DFT results

| Formula | Space group | Case | Functional | Remark | Result |
|---|---|---|---|---|---|
| BaCu2As2 | I4/mmm | point defect Al_Cu, 1 of 10 replaced | PBEsol | - | density of states within about 0.4 eV of the Fermi level 0.428 states/eV per atom |
| Ti2NbN3 | I4/mmm | - | PBE | - | density of states within about 0.4 eV of the Fermi level 0.426 states/eV per atom |
| α-tantalum hemicarbide | P-3m1 | point defect Mo_Ta, 1 of 18 replaced | PBEsol | - | density of states within about 0.4 eV of the Fermi level 0.303 states/eV per atom |
| HfPtSe3Te | Pm | point defect I_Se (site 1 of 3), x_I = 8.33% | r2SCAN+rVV10 | - | density of states within about 0.4 eV of the Fermi level 0.298 states/eV per atom |
| IrCo3 | P-6m2 | point defect Co_Ir⁰, 36-atom simulation cell | PBE | - | density of states within about 0.4 eV of the Fermi level 1.142 states/eV per atom; spin polarisation near the Fermi level -19.51 %; net spin moment of the cell 45.81 μB; largest spin moment on one atom 1.699 μB |
| YScFe4 | F-43m | - | r²SCAN | - | density of states within about 0.4 eV of the Fermi level 0.688 states/eV per atom; spin polarisation near the Fermi level -32.05 %; largest spin moment on one atom 2.251 μB |
| B27-titanium monoboride | - | point defect Hf_Ti, x_Hf = 25% | PBEsol | - | density of states within about 0.4 eV of the Fermi level 0.540 states/eV per atom |
| RbKRhF6 | F-43m | - | PBE | doubtful | density of states within about 0.4 eV of the Fermi level 0.466 states/eV per atom; spin polarisation near the Fermi level -75.64 % |
| ScLaPd2Sb4 | P4mm | - | PBE | - | density of states within about 0.4 eV of the Fermi level 0.586 states/eV per atom |
| A15 niobium-germanium | - | point defect Ga_Ge, x_Ga = 12.5% | optB88-vdW | - | density of states within about 0.4 eV of the Fermi level 1.118 states/eV per atom |
| ZrV2 | I41/amd | point defect Hf_Zr, -1.2% equibiaxial strain parallel to (001), Hf doping level 25% | SCAN | - | density of states within about 0.4 eV of the Fermi level 1.807 states/eV per atom |
| Hf2Sn2S5Se2Te | P1 | - | r²SCAN | - | density of states within about 0.4 eV of the Fermi level 0.119 states/eV per atom |
| Al4Zr2C5 | R-3m | point defect Vac_Zr⁰, 33-atom simulation cell | PBEsol | - | density of states within about 0.4 eV of the Fermi level 0.344 states/eV per atom |
| CaHgBi | F-43m | - | r²SCAN | - | density of states within about 0.4 eV of the Fermi level 0.531 states/eV per atom |
| HfNbCP | P4/mmm | - | r²SCAN | - | density of states within about 0.4 eV of the Fermi level 0.433 states/eV per atom; highest zone-centre vibration of the computed cell 452.8 cm⁻¹ |
| cubic BaNbO3 | - | - | r²SCAN | - | density of states within about 0.4 eV of the Fermi level 0.244 states/eV per atom |
| KIn2Ga2 | I4/mmm | - | r²SCAN | - | density of states within about 0.4 eV of the Fermi level 0.280 states/eV per atom |
| lutetium nickel borocarbide (LuNi2B2C) | I4/mmm | point defect O_B, 1 of 10 replaced | PBE | - | density of states within about 0.4 eV of the Fermi level 0.358 states/eV per atom |
| Fe2Co3Ni3 | P-4m2 | point defect Al_Co (next to 4 Co, 4 Fe and 4 Ni), x_Al = 16.7% | TPSS | - | density of states within about 0.4 eV of the Fermi level 0.805 states/eV per atom; spin polarisation near the Fermi level -47.32 %; net spin moment of the cell 21.43 μB; largest spin moment on one atom 2.745 μB |
| Hf2ZrSe4Te2 | C2/m | point defect Sb_Se (next to 2 Hf and 1 Zr), x_Sb = 25% | PBE+D3(BJ) | - | density of states within about 0.4 eV of the Fermi level 0.366 states/eV per atom |
| Fe2Ni3Zn | P4/mmm | point defect Pt_Ni (site 2 of 4), x_Pt = 8.33% | PBEsol | - | density of states within about 0.4 eV of the Fermi level 0.701 states/eV per atom; spin polarisation near the Fermi level -32.53 %; net spin moment of the cell 26.06 μB; largest spin moment on one atom 2.634 μB |
| FeSe | - | P substituting for Se in a sheet, 25% P | LDA | doubtful | density of states within about 0.4 eV of the Fermi level 0.879 states/eV per atom |
| Ti5NbC3N3 | Cm | point defect Se_N (next to 2 Nb and 4 Ti), x_Se = 16.7% | AM05 | - | density of states within about 0.4 eV of the Fermi level 0.342 states/eV per atom |
| RuPt | P4/mmm | point defect Pd_Pt, -1.6% equibiaxial strain parallel to (001), Pd doping level 25% | LDA (VWN) | - | density of states within about 0.4 eV of the Fermi level 1.329 states/eV per atom |
| GeSn7 | P-43m | point defect P_Ge, 1 of 4 replaced | PBE | - | density of states within about 0.4 eV of the Fermi level 0.137 states/eV per atom |
| Y2AlSi2 | C2/m | point defect Vac_Si⁰, 35-atom simulation cell | PBE | - | density of states within about 0.4 eV of the Fermi level 0.458 states/eV per atom |
| titanium diselenide (TiSe2) | - | point defect Sc_Ti in a sheet, x_Sc = 8.33% | PBEsol | - | density of states within about 0.4 eV of the Fermi level 0.262 states/eV per atom |
| TaNbCN | Pmm2 | - | PBEsol | - | density of states within about 0.4 eV of the Fermi level 0.522 states/eV per atom |
| Si2GeSn | P-6m2 | point defect Vac_Sn⁰, 32-atom simulation cell | PBE | - | density of states within about 0.4 eV of the Fermi level 0.228 states/eV per atom |
| SbO | Pm-3m | - | PBE | - | density of states within about 0.4 eV of the Fermi level 0.237 states/eV per atom |
| Ta3Al5 | Pmmm | point defect Zr_Ta (next to 10 Al and 2 Ta), +1.2% equibiaxial strain parallel to (010), Zr doping level 16.7% | PBE | - | density of states within about 0.4 eV of the Fermi level 0.472 states/eV per atom |
| manganese telluride (MnTe) | P63/mmc | point defect As_Te, 1 of 16 replaced | PBEsol | - | density of states within about 0.4 eV of the Fermi level 0.945 states/eV per atom; spin polarisation near the Fermi level -37.11 %; net spin moment of the cell 49.58 μB; largest spin moment on one atom 3.382 μB |